Simulation summary

3C-SiC in F-43m, B on C's site next to N on C's site, 3C polytype, charge +1, spin 1/2, about Cs symmetry, nucleus: Si with 3 C at 1.89 Å and 1 B at 1.94 Å, 1.94 Å from the atom with the most spin by hybrid DFT (HSE06) (remark: the isotropic part lacks core polarization) → ²⁹Si isotropic hf coupling (A_xx + A_yy + A_zz)/3 20.7 MHz, axial component b of the ²⁹Si hyperfine tensor (A∥ = a + 2b) 0.49 MHz